{"formula": "a-InGaZnO4 at a low density of 5.24 g/cm³", "case": "O atom (neighbours Zn at 1.82 Å (which has 3 O), Ga at 1.88 Å (4 O), Zn at 1.90 Å (4 O); 2.99 Å from the defect) at an O vacancy (charge 0; the missing O was bonded to 2 Ga and 1 Zn; nearest metals Ga at 1.6 Å, Ga at 1.7 Å, Zn at 2.6 Å, Ga at 3.3 Å and Zn at 3.5 Å), broadened by 1 eV, energy scale aligned to the experimental peak of ZnO", "xc": "r²SCAN with a full core hole", "remark": "not checked against measurements; a learned potential made the glass", "peak cross-section of the O K-edge absorption (1st of 3 peaks) [Mb]": 1.00, "peak cross-section of the O K-edge absorption (2nd of 3 peaks) [Mb]": 1.02, "peak cross-section of the O K-edge absorption (3rd of 3 peaks) [Mb]": 0.47}